We ran PBEsol on Sc3CuAl2 (No. 123) and found that its elastic tensor component C33 is 103.9 GPa, its elastic tensor component C44 is 79.25 GPa, its Poisson's ratio (Hill) is 0.270, its isotropic aggregate VP is 6.204 km s⁻¹, its transverse sound velocity vt of the polycrystalline aggregate is 3.484 km s⁻¹ and its Debye temperature from elastic wave velocities is 439.2 K.
When BaPb3Sb2O (No. 107) is calculated with r2SCAN (remark: doubtful), the effective mass of electrons is 0.24 m_0.
We ran r2SCAN on Sr5Sb2OTe (No. 123) and found that its calculated bandgap energy is 1.28 eV.
When molybdenum disilicide (MoSi2) (No. 123) is calculated with r2SCAN, the lowest zone-center optical phonon frequency (negative if imaginary) is 208.6 cm-1.